DFT results

the reaction SiCl3OC(CH3)(CHC(CH3)(O))* → SiCl2OC(CH3)(CHC(CH3)(O))* + Cl* on Sc/Si-terminated ScSi(010) (axes c < a < b) by harmonic transition-state theory on RPBE//rev-vdW-DF2 (remark: it probably has a faster way to split) => log10 of the backward rate constant in s⁻¹ (300 °C, per site at unit coverages) -8.3, log10 of the reaction probability per collision from the gas (300 °C) 0.0
reaction Zr(cyclo[C(CH3)CHCCHCH])(MeCp)* → Zr(MeCp)* + cyclo[C(CH3)CHCCHCH]* on Al-terminated D023-ZrAl3(110) by harmonic transition-state theory on rev-vdW-DF2 (remark: this method missed its lab check on barriers; the saddle has no imaginary mode on a rigid slab; the barrier may be too low, as DFT didn't follow the whole path; DFT didn't follow the whole path) => log10 of the backward rate constant in s⁻¹ (300 °C, per site at unit coverages) 4.6
Si3H8* → SiH3SiH2SiH2* + H* step on a CoSi(100) slab with Co/Si termination and 0.6 iPr-dad per nm² already adsorbed, 1.56 nm² cell, iPr-dad: 1,4-diisopropyl-1,4-diazabutadiene by harmonic transition-state theory on rev-vdW-DF2 (remark: this method missed its lab check on clean surfaces' barriers; an adsorbed state may be short-lived) => log10 of the backward rate constant in s⁻¹ (300 °C, per site at unit coverages) 6.1
reaction Al(CH3)3* → Al(CH3)2* + CH3* on Al/Ni-terminated NiAl(110) precovered with 5.3 CH3 per nm², periodic surface cell of 0.94 square nanometres by harmonic transition-state theory on optB88-vdW//rev-vdW-DF2 (remark: the same calculation in rev-vdW-DF2 missed its lab check on clean surfaces' barriers; the saddle has no imaginary mode on a rigid slab) => log10 of the backward rate constant in s⁻¹ (300 °C, per site at unit coverages) 9.0